Within r2SCAN+rVV10, the etch step XeF2(g) → 2 F (each on 1 Zr) + Xe (near the surface, with no covalent bond to it) (XeF2 breaking its Xe-F bond) on bare ZrN(100) (1.36 nm² cell) (remark: its electronic state is in doubt) is found to have a difference in zero-point vibrational energy between the product and the separated reactants of 0.01 eV.
Within r2SCAN+rVV10, the ligand transfer O* + Hhfac → O-H* + hfac*, which hands hfac to a top Y atom (originally bonded to 5 O) on bare bixbyite Y2O3(111) (1.94 nm² cell) is found to have a difference in zero-point vibrational energy between the product and the separated reactants of -0.03 eV.
Within r2SCAN+rVV10, the etch step *TaOCl + *Cl → TaOCl2(g) (the Ta is an adatom, and takes Cl from the terrace) on Ta(110) with its terrace covered by 4.9 Cl per nm² (in-plane supercell area: 1.23 nm2) (remark: the open-shell product is less sure) is found to have a ZPE(separated products) − ZPE(reactants) of -0.02 eV.